Simulation summary

Formula; System; Method; Mean bond length of Zr [Å]
vacancy-compensated La-doped Pca2₁ ZrO2, La on 6.25% of cation sites and vacancies on 1.56% of O sites; (111) film, in-plane biaxial strain +2%, a single quasi-random Zr30La2O63 configuration; r²SCAN+rVV10; 2.150